Computed values

[HSE06 with spin–orbit coupling] BaAuGa in P213, cubic: undoped carriers of each sign (300 K) = 6.8e+20 per cm³, undoped carriers of each sign (600 K) = 7.1e+20 per cm³, undoped carriers of each sign (900 K) = 7.9e+20 per cm³
[HSE06 with spin–orbit coupling] ZnGeAsP in I212121, orthorhombic: undoped carriers of each sign (900 K) = 3.8e+15 per cm³
[r²SCAN with spin–orbit coupling] In2Te2S in I41md: undoped carriers of each sign (900 K) = 1.6e+16 per cm³
[HSE06 with spin–orbit coupling] PtIn6Ga2O8 in Fm-3m: undoped carriers of each sign (900 K) = 1.3e+16 per cm³
[HSE06 with spin–orbit coupling] Ag2MgGeSe4 in I-4, tetragonal: undoped carriers of each sign (900 K) = 2.5e+15 per cm³
[HSE06 with spin–orbit coupling] half-Heusler LiInSn in F-43m, cubic: undoped carriers of each sign (300 K) = 4.2e+19 per cm³, undoped carriers of each sign (600 K) = 5.6e+19 per cm³, undoped carriers of each sign (900 K) = 8.1e+19 per cm³
[HSE06 with spin–orbit coupling] Ba3Bi2Te2S4 in R-3m, rhombohedral: undoped carriers of each sign (300 K) = 8.7e+15 per cm³, undoped carriers of each sign (600 K) = 5.7e+17 per cm³, undoped carriers of each sign (900 K) = 3.1e+18 per cm³
[HSE06 with spin–orbit coupling] BaSr2AsN in P4/mmm, tetragonal: undoped carriers of each sign (300 K) = 3.4e+14 per cm³, undoped carriers of each sign (600 K) = 1.5e+17 per cm³, undoped carriers of each sign (900 K) = 1.8e+18 per cm³